{"compound": "Pd2Pb", "space_group": "P63/mmc", "method": "MS-B86bl", "remark": "doubtful: the average over energy may be far from the value at the Fermi level itself, and can even change the other way", "D(E) averaged from about 0.2 eV below to about 0.2 eV above E_F [states/eV per atom]": 0.489}
{"compound": "V₂Sb", "space_group": "I4/mmm", "method": "WC", "D(E) averaged from about 0.2 eV below to about 0.2 eV above E_F [states/eV per atom]": 1.002, "mean Fermi speed [10⁵ m/s]": 3.072}
{"compound": "YTi₂N₃", "space_group": "I4/mmm", "system": "+1% equibiaxial strain in (001)", "method": "r²SCAN", "remark": "doubtful: the average over energy may be far from the value at the Fermi level itself, and can even change the other way", "D(E) averaged from about 0.2 eV below to about 0.2 eV above E_F [states/eV per atom]": 0.410}
{"compound": "V₇Ge", "space_group": "I4/mmm", "method": "PBEsol", "D(E) averaged from about 0.2 eV below to about 0.2 eV above E_F [states/eV per atom]": 1.372}